Experimentally, NSc (cubic, Fm-3m) has a formation enthalpy of -1.626 eV/atom (298 K). At the PBE level, NSc (P63/mmc, No. 194) shows a formation enthalpy of -1.59 eV/atom.

At the SevenNet-0 (machine-learned potential) level, GaNiPt6 (P4/mmm, No. 123) shows a formation enthalpy of -0.25 eV/atom.

According to r²SCAN+rVV10, AcH2 (Fm-3m, No. 225) (under uniaxial strain of -0.75% in the [111] direction) has an atomic volume of 17.0 Å3/atom.

According to PBEsol, Ag5AsBr2 (R-3m, No. 166) (under an applied pressure of 0.5 GPa) has a lattice parameter a of 4.328 Å, a lattice constant c of 32.54 Å, a crystal density of 7.308 g/cm^3, a mean nearest-neighbor separation of 2.690 Å, a distance from bromine to the closest atom in its first coordination shell of 2.882 Å and a longest center-to-vertex distance in the Br coordination polyhedron of 3.192 Å.